DFT results

compound	space group	functional	result
trigonal magnesium thorium bromide MgThBr6	No. 162	HSE06+D3(BJ)	elastic stiffness coefficient c33 67.74 GPa; elastic stiffness coefficient c44 1.82 GPa; Γ-point frequency of the computational cell's topmost phonon branch 307.6 1/cm; Voigt-Reuss-Hill Poisson ratio ν_VRH 0.302
trigonal TaNb5C3N3	No. 156	PBEsol	elastic stiffness coefficient c33 641.3 GPa; elastic stiffness coefficient c44 125.8 GPa; Voigt-Reuss-Hill Poisson ratio ν_VRH 0.282; polycrystalline longitudinal elastic wave velocity v_l 7.682 km/s; transverse acoustic velocity v_T in polycrystalline form 4.232 km/s; Θ_D (elastic) 637.7 K
tetragonal intermetallic MgWPt2	No. 123	PBEsol	elastic stiffness coefficient c33 283.5 GPa; elastic stiffness coefficient c44 108.0 GPa; intraband plasma frequency ω_p (isotropic average) 5.972 eV; in-plane Drude plasma frequency 6.349 eV; c-axis unscreened plasma energy 5.134 eV; directionally averaged resistivity–mean free path product 9.752 10⁻¹⁶ Ω m²
tetragonal intermetallic RhCu	No. 99	PBEsol	elastic stiffness coefficient c33 238.4 GPa; elastic stiffness coefficient c44 128.2 GPa; intraband plasma frequency ω_p (isotropic average) 4.965 eV; in-plane Drude plasma frequency 5.261 eV; c-axis unscreened plasma energy 4.313 eV; directionally averaged resistivity–mean free path product 7.626 10⁻¹⁶ Ω m²